Computed values

Crystal, Space group, Case, Functional, Result
GaZn₄Ag₃, "P6̄m2, no. 187", -, r2SCAN meta-GGA, G 37 GPa; Young's modulus (Y) 98 GPa
Sc2SnSbTe2, P-4m2, (001) surface, r2SCAN+rVV10, surface formation energy 0.56 J m⁻²
orthorhombic NaBF₄, -, "element: B, hole: whole", "r2SCAN, with a whole hole", first inflection point of the B K-edge with a full core hole 199.0 eV; photon energy of the first B K-edge NEXAFS peak (FCH) 199.4 eV; cross-section σ at the first boron K-edge NEXAFS peak with a full 1s hole 34.562 Mb; B K-edge XANES main peak position with a full core hole 199.4 eV
Sn₄Ag₃, "R3̄m, no. 166", -, "r2SCAN, from the Fermi surface", average unscreened plasma frequency 7.06 eV
ZnSc26N27, Fm-3m, element: Sc, "r2SCAN, with a core hole", site-averaged scandium 2p3/2 XPS binding energy calculated with a core hole 397.92 eV; site-to-site spread in Sc 2p3/2 binding energy (max − min) 0.15 eV
Ta₂PdO₆, "Immm, no. 71", -, HSE06 hybrid DFT, calculated energy band gap 2.12 eV
AlNi₂Si, "Fm3̄m, no. 225", -, isotropic Eliashberg theory in r2SCAN, superconducting critical temperature Tc from the isotropic Eliashberg equations 0.2 K
ordered Ge₀.₂₅Si₀.₇₅C, "I4̄2m, no. 121", -, DD-RSH-CAM with spin-orbit coupling, offset of the lowest direct gap above the band gap calculated with DD-RSH-CAM 0.04 eV
Sn₂Li₂Te₃, "R3̄m, no. 166", -, r2SCAN+rVV10, bulk modulus K 39 GPa
GaHgGeSi₄As₃, "P1, no. 1", -, r2SCAN+rVV10, G 48 GPa; Young's modulus (Y) 119 GPa
RuMoV₂, "Fm3̄m, no. 225", -, r2SCAN meta-GGA, net spin moment 0.00 μB/atom
Be₄ZnSe₅, "I4̄m2, no. 119", -, DD-r2SCANH with spin-orbit coupling, lowest direct band-to-band transition energy minus band gap in DD-r2SCANH 0.08 eV
monoclinic TaLaO₄, "P2₁/c, no. 14", temperature: 300, r2SCAN meta-GGA, "highest principal lattice thermal conductivity (LTC) at 300 K from an r2SCAN phonon BTE calculation 4.11 W m-1 K-1; κL (avg., isotopically pure, 300 K, r2SCAN-BTE) 2.88 W m-1 K-1; four-phonon contribution to the total scattering rate of heat-carrying phonons at 300 K (BTE, r2SCAN) 8.6 %; phonon MFP at 50% of cumulative κL at 300 K from the Boltzmann transport equation with r2SCAN 9.3 nm; κ_lat along the a axis at 300 K from the phonon Boltzmann equation in r2SCAN 1.90 W m-1 K-1; r2SCAN lattice thermal conductivity κL in the b direction at 300 K from the phonon Boltzmann equation 2.68 W m-1 K-1"
MgTeO3, R-3, -, HSE06+D3, volume 14.2 Å³/atom
Pt₂NiSe₃, "P4₂/mbc, no. 135", -, r2SCAN meta-GGA, formation energy per atom -0.30 eV per atom
Ni₅O₈, "P2/m, no. 10", -, r2SCAN+U, net spin moment 0.00 μB/atom